{"formula": "WSi2 (tungsten silicide)", "sg": "I4/mmm", "case": "0.2 at% Si above stoichiometry", "xc": "r2SCAN + dilute-defect thermodynamics", "remark": "this method missed its lab check on diffusion in compounds; a lower path may exist; may not be converged with the cell's size", "effective activation energy for diffusion along c via the Si antisite-vacancy pair at 300 °C (formation + migration) [eV]": 7.58, "Q_eff (W interstitial, ∥ c, 300 °C), formation plus migration [eV]": 14.85}